Simulation summary

## a-InGaZnO4 (cooling rate 270 K/ps), In atom (neighbours O at 2.04, 2.05, 2.06 and 2.11 Å; nearest metal Zn at 3.11 Å; 4.25 Å from the defect) at an O vacancy (charge +1; the missing O was bonded to 2 In and 1 Ga; nearest metals Ga at 1.3 Å, In at 2.3 Å, In at 3.0 Å, Zn at 3.1 Å and Zn at 3.6 Å)
r²SCAN results
remark: not checked against measurements; a learned potential made the glass; it may ionize in a larger cell; this method's Ga and In couplings were 30 to 70% too small in two measured radicals; the isotropic part lacks core polarization; this form is never the stable one in HSE06
¹¹⁵In isotropic hyperfine coupling constant: 168 MHz
smallest-magnitude principal value of the ¹¹⁵In hyperfine tensor: 165 MHz
principal ¹¹⁵In hyperfine coupling constant of intermediate magnitude: 166 MHz
¹¹⁵In HFCC (largest-magnitude principal component): 172 MHz